First-principles data

When the gas-phase ion-pair formation e⁻ + InH2Me → InH2⁺ + CH3⁻ + e⁻ is calculated with B2GP-PLYP-D3(BJ)//ωB97X-D3(BJ) (remark: not checked against measurements), the thermodynamic energy threshold E_thr at 0 K is 9.37 eV.
When gaseous TaF2(NH2) (name: amidodifluorotantalum) is calculated with ωB97M-V//ωB97X-D3(BJ) (remark: not checked against measurements), the vertical ionization energy is 7.28 eV, the first adiabatic ionization energy is 7.20 eV and the AEA is 0.52 eV.
We ran r2SCAN+rVV10 on an inhibitor layer of (dimethylamino)dimethyl(octyl)silane (bound by SiMe2(nOct)(NMe2) + H* → SiC10H23* + C2H7N) on SiOCH, modeled as methylated amorphous SiO₂ with 2.8 Si-CH₃ and 1.4 OH per nm² (simulation cell cross-section 1.45 nm²) (remark: this method missed its lab check on layers' densities and losses; one more molecule would fit; one patch of a glass that a learned potential made; the slab may have a lower form) and found that its saturation uptake per unit area, until sites run out or further molecules gain over 0.6 eV less than the first is 0.7 molecules per nm².
We ran HSE06 on r2SCAN geometries on an In atom (bonded to 6 O; 3.91 Å from the defect) at interstitial H (charge -1; as H on metal; nearest metals In at 1.9 Å, In at 2.1 Å, In at 2.9 Å, In at 3.2 Å and In at 3.7 Å) in a-InGaZnO (In:Ga:Zn = 3:1:1) (remark: such values missed their lab check, which had only other elements; a learned potential made the glass; usually not the lowest form at this charge; includes a lasting rearrangement of the glass; the sign means little, as η is near 1) and found that its quadrupole coupling constant C_Q of ¹¹⁵In is 142 MHz.
We ran rev-vdW-DF2 on the band of the bend of OH bonded to two Al (the lower in wavenumber of 2 such; one mode per cell) at the reacting site before the step O-H* + SiH3(NSi2H6) → O-SiH3* + disilazane on hydroxyl-covered (0001) face of alpha-Al₂O₃ with 15.3 bridged OH groups/nm² (supercell cross-section 1.4 nm²) (remark: not checked against measurements; less sure, as it couples to atoms that were held) and found that its out-of-plane IR intensity per cell is 4.4 km/mol.
When the gas-phase ion-pair process e⁻ + SiCl₃(OAc) → SiCl₃⁺ + OAc⁻ + e⁻ is calculated with ωB97M-V//ωB97X-D3(BJ) (remark: not checked against measurements), the thermodynamic energy threshold E_thr at 0 K is 9.61 eV.
When a carbon dangling bond (three silicon neighbors) with added fluorine near the interface between Al₂O₃ and the (0001) face of 4H-SiC (depth 1.1 Å in the 4H-SiC, Al₂O₃ on C-face (000-1), interface 2) is calculated with HSE06 hybrid DFT (remark: one site in one model; the site was built around H, so may be tight; a lower structure may be missing; the passivant also bonds to other atoms; not checked against measurements), the ΔE_pass (molecular F₂ reference, E_F at 4H-SiC midgap, negative if exothermic) is -2.26 eV and the passivation reaction energy (negative if exothermic) from HF, releasing 1/2 H2 (Fermi level at mid-gap of 4H-SiC) is 0.65 eV.
We ran r2SCAN+rVV10//rev-vdW-DF2 on CH adsorbed on Al/Ir-terminated IrAl(110) (remark: the same calculation in rev-vdW-DF2 missed its lab check) and found that its formation energy ΔE_f with respect to gaseous CH₄ and H₂ is 1.51 eV.
When antipolar o-ZrO₂ (Pbca) with 6.25% Y cation substitution compensated by 1.56% vacancies on the O sublattice (+3% biaxial strain relative to the polar phase's (001) plane, lowest-energy orientation for this phase, one Zr₃₀Y₂O₆₃ SQS cell) is calculated with DFT-LDA (remark: not checked against measurements), the pseudocubic lattice parameter, shortest axis is 4.876 Å, the b_pc (a_pc ≤ b_pc ≤ c_pc) is 5.183 Å and the maximum pseudocubic lattice parameter is 5.377 Å.
We ran r2SCAN+rVV10 on a silicon dangling bond with three oxygen back bonds near the interface between SiO₂ and Si(001) (model 2) (2.6 Å into the amorphous SiO2 from interface 1, total charge 0, reaction: Si• + NH3 → Si-NH2 + H) (remark: one path at one site in one model; the released atom ends up bonded, not free; an end point may not be fully relaxed; a higher saddle may be missing; more than one step, with one saddle converged; not checked against measurements) and found that its activation energy of the forward reaction is 0.55 eV.
When interstitial O in amorphous In-Ga oxide (In:Ga = 1:5) (charge -2, as an oxide ion, with O bonded to Ga at 1.84 Å, In at 2.06 Å, In at 2.08 Å) is calculated with r2SCAN meta-GGA (remark: a learned potential made the glass), the highest harmonic frequency from a partial Hessian of the defect atoms only is 699 1/cm and the Bader charge on that O atom is -1.28 e.
When a 4-layer stack of WSi2N4 in AbBcBbA BcCaCcB CaAbAaC AbBcBbA stacking (site letters run upward through the stack, cations lowercase and anions uppercase) is calculated with DFT-LDA (remark: not checked against measurements), the cell parameter a (kept at the isolated-layer value) is 2.885 Å, the electrostatic potential difference (vacuum above minus vacuum below) is 421.2 mV and the out-of-plane 2D polarization (positive upward) is 3.729 pC/m.